Calculated properties

YHfGe (P4/nmm) was studied in r2SCAN, where its density equals 8.249 g/cm³, its mean distance to the nearest neighbour equals 2.954 Å, its lattice constant a equals 4.175 Å, its lattice constant c equals 7.853 Å and its mean distance from the Hf site to its 8 nearest neighbours equals 2.935 Å.
CsRbH4N2 (Pm, No. 6) was studied in PBEsol, where its density equals 3.241 g/cm³, its mean distance to the nearest neighbour equals 1.517 Å, its lattice constant a equals 4.960 Å, its lattice constant b equals 4.053 Å, its lattice constant c equals 6.488 Å and its β of the conventional cell equals 100.3 °.
Within r2SCAN, LiICl2 (P6_3/mmc, No. 194) is found to have a density of 3.105 g/cm³, a mean distance to the nearest neighbour of 2.597 Å, a lattice constant a of 4.064 Å, a lattice constant c of 15.31 Å and a mean distance from the Li site to its 6 nearest neighbours of 2.659 Å.
Within r2SCAN, Zr3MoSi2 (Cmmm, No. 65) is found to have a density of 6.549 g/cm³, a mean distance to the nearest neighbour of 2.811 Å, a lattice constant a of 4.410 Å, a lattice constant b of 13.23 Å, a lattice constant c of 3.701 Å and a mean distance from the Zr site to its 12 nearest neighbours of 2.962 Å.